First-principles data

## HfZrO4 (#7), C replacing O next to La replacing Zr, polar orthorhombic phase, Hf and Zr in alternate (001) planes, charge 0, spin 1/2, on the O site with 1 Hf and 2 Zr at a mean 2.11 Å, about C1 symmetry, nucleus: C with 1 O at 1.44 Å, 1 Hf at 2.16 Å, 2 Zr at 2.18 to 2.88 Å and 1 La at 2.53 Å, part of the defect and with the most spin
DD-PBE0 on HSE06 geometries results
isotropic ¹³C hyperfine coupling a: 60.4 MHz
axial ¹³C hyperfine coupling b (A∥ = a + 2b): 61.7 MHz
net spin on the atom (in its Voronoi cell): 0.678 electrons